Calculated properties

*BH2N(C(CH3)(NCH3))(CH3) → *Me-amd + *BH2 over Ru(10-11) (Me-amd: N,N'-dimethylacetamidinate) was studied in harmonic transition-state theory on RPBE//rev-vdW-DF2 (remark: a lower, chelated state may have been missed), where its log10 of the rate constant of the forward reaction in s⁻¹ at 200 °C equals 2.4, its log10 of the rate constant of the forward reaction in s⁻¹ at 300 °C equals 4.4 and its log10 of the rate constant of the forward reaction in s⁻¹ at 400 °C equals 5.8.
Within harmonic transition-state theory on rev-vdW-DF2, the reaction Ir(cod)(Cp)* + O* → Ir(cod)* + cyclo[CH(O)CHCHCHCH]* on Ir(211) precovered with 7.7 O per nm² (1.82 nm² cell, cod: 1,5-cyclooctadiene) (remark: this method missed its lab check on clean surfaces' barriers; the path may rise further; the barrier may be too low, as DFT didn't follow the whole path; only an estimate, as no saddle converged; may be too fast, as any rise to the separated fragments isn't counted) is found to have a log₁₀(k1/s⁻¹), forward step, per site with θ = 1 for each adsorbed reactant, T = 200 °C of -2.0, a log₁₀(k1/s⁻¹), forward step, per site with θ = 1 for each adsorbed reactant, T = 300 °C of 0.6 and a log₁₀(k1/s⁻¹), forward step, per site with θ = 1 for each adsorbed reactant, T = 400 °C of 2.5.